Calculated properties

With LDA on r2SCAN+rVV10 geometries, we obtain for a zero-bias MIM junction of FE Hf0.5Zr0.5O2(001) (Pca2_1) with Mo(110) on both sides (8 cation planes thick, ordered alloy, bcc Mo strained to fit the film, abrupt single-domain model, polarization counted from cubic fluorite, with 1/2 O removed and 1/2 F added for each outermost cation at its top interface, polarized away from the top interface) (remark: not checked against measurements; includes any change in the interface's reconstruction) an energy change from the stoichiometric interface (relative to O2 and F2 at 0 K, uncorrected) of 0.59 eV per O replaced.